DFT results

crystal, space group, case, theory, net magnetic moment μ [Bohr magnetons per atom]
Co2GeS4, I-42m, with the lattice vectors of Mn2GeS4, PBEsol, 0.0
GaVF6, R-3, +0.75% (0001) biaxial strain, HSE12s, 0.2